Simulation summary

According to rev-vdW-DF2, Au₂AlBC₂ (P6̄m2) has an electronic density of states near the Fermi level (within about 0.2 eV) of 0.256 states/eV per atom.
At the MS2 level, cubic SrCl₂ (started as Pbcn) shows a ΔE relative to Pnnm of -48.62 meV atom⁻¹.
According to HSE06@PBE, GaAlN₂ (P3m1) (+1% biaxial strain in the (0001) plane) has a theoretical smallest valence-to-conduction band gap at the same k-point of 4.107 eV.
According to HSE, AlTaO4 (Pbcn) has a theoretical smallest valence-to-conduction band gap at the same k-point of 4.956 eV.
At the PET-OMat-S (machine-learned potential) level, NaLiNi₂O₄ (C2/m) (-1% biaxial strain in the (001) plane) shows a volume per atom of 9.3 A^3/atom.
At the rVV10 level, GeBi₂Se₂Te₂ (R3m) (remark: doubtful: the gap is so narrow that the bands may be inverted) shows a me* of 0.12 m₀.
According to RPBE, SrN₂ (I4/mmm) (on the lattice of CaN2) has an electronic density of states near the Fermi level (within about 0.2 eV) of 0.466 states/eV per atom and a mean Fermi velocity ⟨vF⟩ of 5.576 10⁵ m/s.
According to MACE-MPA-0 (machine-learned potential), marcasite-type OsP₂ (+2% uniaxial strain along [100], other dimensions held) has a strain energy per atom of 7.215 meV atom⁻¹ and an axial stress under uniaxial loading (tensile positive) of 7.670 GPa.
In the lab, unstrained ZrS3 (ZrSe3 type, P21/m) shows an optical gap of 2.08 eV (single crystal, indirect exciton gap, E perpendicular to b, optical absorption). At the rVV10 level, ZrS₃ (P2₁/m) (-1% biaxial strain in the (001) plane) shows a theoretical Eg of 1.03 eV.
At the r²SCAN level, a 2D sheet of ZrSSe (+2% biaxial strain in its plane) shows a me* of 0.51 m₀.
At the HSE level, BaSrRuTiO₆ (P4/nmm) shows a net magnetic moment μ of 0.20 Bohr magnetons per atom.
According to GGA-PBEsol, TaCo₃ (R3̄m) (-1.2% biaxial strain in the (0001) plane) has an electronic density of states near the Fermi level (within about 0.4 eV) of 1.059 states/eV per atom, a strain energy per atom of 6.050 meV atom⁻¹ and a mean in-plane stress (negative in compression) of -7.164 GPa.
According to MS2, W₂Nb (Fmmm) has an electronic density of states near the Fermi level (within about 0.2 eV) of 0.449 states/eV per atom and a mean Fermi velocity ⟨vF⟩ of 7.955 10⁵ m/s.
According to rSCAN, CdMgSSe (P3m1) (+1% biaxial strain in the (11-20) plane) has a theoretical smallest valence-to-conduction band gap at the same k-point of 1.652 eV.
According to GGA-PBE, Mg₃ZnO₄ (Pm3̄m) (+0.5% uniaxial strain along [110]) (remark: without LO-TO splitting) has a top zone-centre optical mode of 508 cm^-1.
According to PBE+U, Sr₅ScMn₂O₁₀ (I4/mmm) has a length of lattice vector a of 5.361 Å and a length of lattice vector c of 17.76 Å.